DFT results

Within r²SCAN+rVV10, KNdTe₂ (R3̄m, No. 166) is found to have an E_form of -1.7 eV/atom.
CuRuO₄ (P2/c, No. 13) was studied in r2SCAN, where its net spin moment equals 0.2 μ_B/atom.
Within r²SCAN+U, ZnNiGe₂O₆ (C2/c, No. 15) is found to have a shear modulus of elasticity of 59 GPa and an elastic modulus of 153 GPa.
SrNi₃Ga₂ (P6/mmm, No. 191) was studied in anisotropic Eliashberg theory in r²SCAN, where its superconducting transition temperature from anisotropic Eliashberg theory in r2SCAN, including any correction for spin-orbit coupling equals 0.0 K.
Within r²SCAN+DMFT at 600 K with a fixed double counting, AuBe5-type ZrNi₅ (F4̄3m, No. 216) (remark: with mostly assumed scattering) is found to have a paramagnetic-state electron thermal conductivity at 600 K from dynamical mean-field theory of 22.0 W m-1 K-1.
La₄CoIn (C2/m, No. 12) was studied in r²SCAN+rVV10, where its mean atomic volume equals 30 A^3/atom.
LiHgVO₄ (P4̄2₁m, No. 113) was studied in HSE06, where its calculated lowest direct bandgap equals 4.02 eV.
Rh₂SnSi (Pmmn, No. 59) was studied in r2SCAN, where its E_form equals -0.7 eV/atom.
CaZn₄Se₅ (P3m1, No. 156) was studied in HSE06, of the electrons alone, at long wavelengths, where its refractive index anisotropy (Δn) equals 0.043 and its index of refraction equals 2.343.
Pb₂CrO₅ (C2/m, No. 12) was studied in r²SCAN, without spin-orbit coupling, over all directions, where its CBM effective mass equals 2.03 mₑ.
Pb2V3O9 (Cc) was studied in r²SCAN+U, where its lowest optical phonon frequency equals 2 cm^-1.
Within r²SCAN+rVV10, OsSbSe (P21/c) is found to have a shear modulus of elasticity of 100 GPa and an elastic modulus of 246 GPa.